DFT results

formula	space group	system	method	remark	result
monoclinic FMoO4Tb(001) surface	P21/c, monoclinic	-	DFT (r2SCAN)	-	surface energy 0.7 J m⁻²
hexagonal Ba4Ga5Zn3	P-6m2, hexagonal	-	DFT (r2SCAN)	the magnetic order is undecided	maximum atomic magnetic moment μ_max 0.06 Bohr magnetons; net magnetization 0.00 T; magnitude of the spin polarization at the Fermi level 8 %
CaPdAlSi2	I-4m2	-	first-order quasi-harmonic phonons in HSE06 (with r2SCAN's k-mesh correction)	-	HSE06 equilibrium volume at 300 K with phonon contributions 17.83 A^3/atom; proportion of the positive thermal expansion contribution cancelled by negative-Grüneisen phonons at 300 K in HSE06 0.00 %
monoclinic C6NbTa5	C2/m, monoclinic	-	DFT (r2SCAN)	-	width of the hyperbolic energy window 0.00 eV; chroma 26; lightness in CIE L*a*b* colour space 79; a* 1; b* value 26; minimum plasma energy over polarizations 7.15 eV
monoclinic MoO6Y2	C2/c, monoclinic	-	DFT (r2SCAN)	-	computed minimum vertical gap between the valence and conduction bands 2.40 eV
orthorhombic ordered GaSe0.5S0.5	Pnma, orthorhombic	-	r2SCAN+rVV10	-	εs 8
orthorhombic Ca2FP	Pmmn, orthorhombic	-	DFT (r2SCAN)	-	computed E_gap 1.4 eV
Ag2Se3	Fdd2	(151) surface	r2SCAN+rVV10	may be polar	surface energy 0.4 J m⁻²